{"compound": "Bi₂Te₂Se", "system": "two-dimensional structure", "method": "rSCAN", "E_vac − E_CBM [eV]": 4.44}
{"compound": "WMoSe2S2", "space_group": "P-6m2", "system": "2 + 2 superlattice", "method": "optB86b-vdW", "remark": "doubtful", "harmonic average of the effective mass of holes over crystal directions [mₑ]": 0.853}
{"compound": "SnZrSe₄", "space_group": "P3m1", "method": "PBE+D3(BJ)", "me* [mₑ]": 0.43}
{"compound": "BiSbSe2Te", "system": "sheet, two layers, parallel, Se over Bi", "method": "PBEsol+D3(BJ)", "adhesion energy between the two layers [J/m²]": 0.574}
{"compound": "Ta₂ZrHfSe₈", "space_group": "P2/m", "method": "r2SCAN+D3(BJ)", "density of states within about 0.4 eV of the Fermi energy [states/eV per atom]": 0.381}
{"compound": "TiSe₂", "system": "two-dimensional structure, two monolayers stacked with a 180° twist, selenium above titanium", "method": "LDA", "remark": "doubtful", "work function φ [eV]": 5.65}
{"compound": "NiFeSeTe", "space_group": "P6̄m2", "system": "4/4 superlattice", "method": "RPBE", "density of states within about 0.4 eV of the Fermi energy [states/eV per atom]": 0.929, "spin polarization near EF [%]": -30.50, "largest single-site spin moment (m_max) [μB]": 2.446}
{"compound": "Zn₂HgCdS₄", "space_group": "P3m1", "system": "1/1 superlattice", "method": "PBE+D3(BJ)", "harmonic average of the effective mass of holes over crystal directions [mₑ]": 0.357}
{"compound": "CuAu-ordered InGaSb2", "space_group": "P-4m2", "system": "1 + 1 superlattice", "method": "optB86b-vdW", "cell volume per atom [Å³/atom]": 32.4}
{"compound": "MoNbSe₂S₂", "space_group": "P6̄m2", "system": "4/4 superlattice", "method": "LDA", "calculated bandgap [eV]": 0.00}
{"compound": "Mg₃Sb₂As₂P₂", "space_group": "Cmm2", "system": "1/1 superlattice", "method": "PET-OMAD-S (machine-learned potential)", "VRH shear modulus G [GPa]": 9.31, "VRH Young's modulus [GPa]": 26.24, "highest zone-center phonon frequency of the computed cell [cm^-1]": 293.2, "Poisson's ratio (Hill)": 0.409, "longitudinal acoustic velocity (polycrystalline average) [km/s]": 4.037, "vt (polycrystal) [km/s]": 1.585}
{"compound": "Ca2Mg2As2IBr", "space_group": "Pmm2", "system": "1 + 1 superlattice", "method": "HSE06@PBE", "calculated bandgap [eV]": 1.75}